Computed values

HISS run on Ga vacancy with added 3 H near the interface of amorphous Al2O3 on β-Ga2O3(-201), β-Ga2O3, 2.3 Å from interface 1 (remark: one site in one model; not checked against measurements) finished: binding energy (positive if bound) relative to 3 free H atoms (Fermi level at mid-gap of β-Ga2O3) = 15.43 eV, binding energy (positive if bound) relative to 3 free H atoms (Fermi level at the CBM of β-Ga2O3) = 7.70 eV